Simulation summary

Formula	Case	Method	Remark	Result
reaction Al(EtCp)Cl* → Al(EtCp)* + Cl* on Al/Ru-terminated RuAl(110)	-	harmonic transition-state theory on rev-vdW-DF2	this method missed its lab check on barriers	log10 of the reverse rate constant in s⁻¹ at 300 °C, per site at unit coverages 11.1
α-cristobalite SiO2(101) with 4.9 single silanols per nm²	band of the Si-O stretch of O bonded to Hf and Si (mixed with the O-C stretch of CH3 bonded to O; one mode per cell) at the reacting site after the step O-H* + Hf(OMe)4 → O-Hf(OMe)3* + MeOH, 1.6 nm² cell	rev-vdW-DF2	the product may have lower forms	mean length of the bonds involved in the stretch 1.615 Å
bare Co(0001)	surface Co atom (bonded to 9 Co, and to Cl of the adsorbate; level with the adsorbate-free surface's top heavy atom; one of 8 alike) beside reacted WCl6 (split into Cl4W (on Co) and 2 × Cl (on Co)), coverage 1.19 per nm²	RPBE ΔSCF on r2SCAN+rVV10 geometries	its lab check passed, but had no case like this; its calibration, in a metal, may not carry over; other products may be lower; about the mean of a spin-split line	Co 2p3/2 core-level binding energy relative to E_F (calibrated against one experimental peak) 778.04 eV
CH3Cl* → CH3* + Cl* on the Si-terminated Mo5Si3(110) surface	-	optB88-vdW//rev-vdW-DF2	the same calculation in rev-vdW-DF2 missed its lab check	activation barrier relative to the adsorbed reactant 0.32 eV; transition-state energy relative to the gas-phase reactant -0.14 eV